Computed values

compound	space group	system	functional	remark	result
MoO$_{3}$	-	2D slab	DFT (LDA)	-	hole mass (harmonic mean over directions) 1.177 m_e
TaVMoO$_{8}$	Cm, monoclinic	-1% uniaxial deformation along [001]	DFT-PBEsol	-	hole mass (harmonic mean over directions) 2.278 m_e; energy relative to the unstrained cell 0.559 meV/atom; uniaxial stress, positive in tension -1.334 GPa
h-BN	P6$_{3}$/mmc, hexagonal	+1% (0001) biaxial strain	rev-vdW-DF2	doubtful	hole mass (harmonic mean over directions) 1.188 m_e
ordered Hf$_{0.5}$Zr$_{0.5}$O$_{2}$	Cmmm, orthorhombic	-	GLLB-SC	-	hole mass (harmonic mean over directions) 2.354 m_e